Calculated properties

When spinel Ni$_2$GeO$_4$ is calculated with MS-B86bl, the atomic volume is 10 Å3/atom.
When trigonal WV$_5$N$_3$ (tungsten vanadium nitride) [#156] is calculated with vdW-DF2, the atomic volume is 12 Å3/atom.